MACE-MPA-0 (machine-learned potential) run on ScGa₃O₆ in P-3m1 finished: minimum optical phonon frequency ω_min at the Γ point (imaginary modes negative) = 93.71 1/cm
PET-OMat-S (machine-learned potential) run on Zr2SiGe in Pmmm finished: minimum optical phonon frequency ω_min at the Γ point (imaginary modes negative) = 93.41 1/cm